First-principles data

optB88-vdW gives Co<sub>7</sub>Ge<sub>2</sub>Si<sub>2</sub> in P3m1 a magnetic moment of 0.1 μB/atom. rVV10 predicts that tungsten chromium oxide (WCr<sub>3</sub>O<sub>12</sub>) in Pmm2 (in the unit cell of WRe<sub>3</sub>O<sub>12</sub>) has a magnetic moment of 0.0 μB/atom. WC predicts that HfVSe4 in Cmmm has a magnetic moment of 0.2 μB/atom. RPBE predicts that manganese iron fluoride (MnFeF<sub>4</sub>) in Cmmm has a magnetic moment of 0.2 μB/atom.